First-principles data

r2SCAN predicts that P21/c Hf0.5Zr0.5O2 with 3.12% of the cations replaced by Ca, charge-balanced by O vacancies at 1.56% site concentration (relaxed lattice parameters and positions (zero stress), one Zr16Hf15CaO63 SQS, no configurational averaging) (remark: not checked against measurements) has a ΔE vs. Pca2_1 of -48.5 meV per formula unit.
r2SCAN+rVV10 predicts that antipolar orthorhombic (Pbca) Hf0.5Zr0.5O2 doped with 9.38 cat.% Mg, charge-compensated by oxygen vacancies on 4.69% of the O sites (relaxed lattice parameters and positions (zero stress), one Zr15Hf14Mg3O61 SQS, no configurational averaging) (remark: not checked against measurements) has a ΔE vs. Pca2_1 of -14.6 meV per formula unit.